crystal & symmetry & theory & enthalpy of formation [eV atom⁻¹] \\
\hline
RhNbB & Pnma, no. 62 & r2SCAN & -0.61 \\
RhSeI & P3m1, no. 156 & r2SCAN+rVV10 & -0.38 \\
ErCu2ScTe4 & P2/m & r2SCAN+rVV10 & -0.95 \\
SnCsI₃ & Pnma, no. 62 & r2SCAN+rVV10 & -1.01 \\
β-CaB₂H₈ & P4₂/m, no. 84 & r2SCAN & -0.40 \\
SnCaSr₂Se₄ & Cm, no. 8 & r2SCAN & -1.87 \\
Al₃Ni₂FeY₃ & P-62m, no. 189 & r2SCAN & -0.45 \\
V₃Nb₃O₁₃ & Cm, no. 8 & r2SCAN & -2.71 \\
Ca₂LiGe₂ & P4/mbm, no. 127 & r2SCAN & -0.60 \\
Cr₂O₅P & C2/c, no. 15 & r2SCAN+U & -2.33 \\
LiNiGa2 & Fm-3m & r2SCAN & -0.38 \\
ZnMo₂N & P-6m2, no. 187 & r2SCAN & -0.19 \\
maxwellite (NaFeAsO₄F) & - & r2SCAN+U & -1.96 \\
Li4FeN2 & P-1 & r2SCAN & -0.43 \\
Pt₂MnLu₂ & Cmce, no. 64 & r2SCAN & -1.05 \\
PtAgCsCl₆ & F-43m, no. 216 & LDA & -0.99 \\